Sc₃AlN [Pm3̄m, cubic] / PET-OMAD-S (machine-learned potential) / volume: 16.7 Å^3/atom
ZrTi₂ZnIn₂ [I4/mmm, tetragonal] / r2SCAN+SOC / computed bandgap energy: 0.00 eV
YAg₂GaS₄ [I4̄, tetragonal] / DFT (PBEsol) / formation energy from the elements: -0.85 eV/atom
SrTa₂O₆ (strontium metatantalate) [P3̄1m, trigonal], using the BaTa₂O₆ cell parameters / N12-SX / computed minimum vertical band gap: 6.133 eV [measured: unstrained SrTa2O6 (orthorhombic, Pnma): band gap 4.4 eV]
In₂Al₂N₃As [Pm, monoclinic] / SOGGA / volume: 15.1 Å^3/atom
W₄Ti₃ [R3m, rhombohedral] / DFT (PBEsol) / density of states within about 0.2 eV of the Fermi energy: 1.030 states/eV per atom / Hill-averaged shear modulus G_H: 78.95 GPa / isotropic Young's modulus in the Voigt–Reuss–Hill (VRH) scheme: 211.4 GPa / elastic constant C11: 329.6 GPa / elastic constant C12: 167.2 GPa / elastic constant C13: 157.7 GPa
SrCO₃ (strontium carbonate) [Imm2, orthorhombic] / BEEF-vdW (remark: doubtful) / directionally averaged hole effective mass (harmonic mean): 3.972 m₀
KRb₃Sr₄Bi₄ [I4mm, tetragonal], under biaxial strain of +3.6% in the (001) plane, other dimensions fixed / SevenNet-0+D3(BJ) (machine-learned potential) (remark: doubtful: it relaxed to a cell whose proportions differ from the given one's by over 8%) / lowest q = 0 optical phonon frequency ν_opt (minus sign if imaginary): 35.50 cm-1